First-principles data

Calculations on tetragonal CuCd₄Se₅ (space group I4̄m2, tetragonal) with r²SCAN yield a B0 of 54 GPa.

Calculations on trigonal cobalt ditelluride (space group P3̄m1, trigonal) with r2SCAN+rVV10 yield a B0 of 54 GPa.

Calculations on Mg2SnGeP4 (space group I-4) with r2SCAN+rVV10 yield a B0 of 68 GPa.

Calculations on SC16 gallium monoarsenide with r²SCAN yield a B0 of 68 GPa. As measured, GaAs (zincblende, F-43m) has a bulk modulus of 75.3 GPa.

Calculations on rhombohedral octalithium plumbate (space group R3̄, rhombohedral) with r²SCAN yield a B0 of 91 GPa.

Calculations on orthorhombic MgHg₂S₃ (space group Imm2, orthorhombic) with r2SCAN+rVV10 yield a B0 of 61 GPa.

Calculations on tetragonal Sc₅GaS₄ (space group I4/m, tetragonal) with r²SCAN yield a B0 of 95 GPa.

Calculations on tetragonal ZrAl₂Si (space group I4̄m2, tetragonal) with r²SCAN yield a B0 of 117 GPa.

With GGA-PBEsol, we obtain for tetragonal SrRh₂P₂ (space group I4/mmm, tetragonal) a B0 of 94 GPa.

With r2SCAN+rVV10, we obtain for orthorhombic Sc₂TeS₂ (space group Immm, orthorhombic) a B0 of 57 GPa.

With r²SCAN, we obtain for hexagonal vanadium(II) selenide (space group P6₃/mmc, hexagonal) a B0 of 84 GPa.

With r2SCAN+rVV10, we obtain for rhombohedral Mg₃In₂S₆ (space group R3, rhombohedral) a B0 of 39 GPa.

Calculations on tetragonal Ru₃AlSi₂ (space group P4/mmm, tetragonal) with r²SCAN yield a B0 of 259 GPa.

Calculations on tetragonal CaCdZn₂Se₄ (space group I4̄2m, tetragonal) with r2SCAN+rVV10 yield a B0 of 53 GPa.

Calculations on hexagonal Zr₂ZnAl₃ (space group P6₃/mmc, hexagonal) with DFT-LDA yield a B0 of 126 GPa.

Calculations on Hf2CuSi2 (space group C2/m) with r²SCAN yield a B0 of 163 GPa.